Within r2SCAN on r2SCAN+rVV10 geometries, an unsupported 6-cation-layer Hf₀.₅Zr₀.₅O₂ (101) slab cleaved from the tetragonal P42/nmc phase (indexed on a 3.6 × 3.6 × 5.2 Å cell, Hf and Zr in alternate planes, bare, doped with 1 Ba for Hf and 1 O vacancy per 45 Å² cell, dopants in the middle layers) (remark: not checked against measurements; includes the doped film's leaving its phase) is found to have a solution energy per Ba, taking up rock-salt BaO and giving off monoclinic HfO₂ of 0.052 eV per Ba and a vacuum-level step change abs(ΔE_vac(doped) − ΔE_vac(undoped)) of 0.37 eV.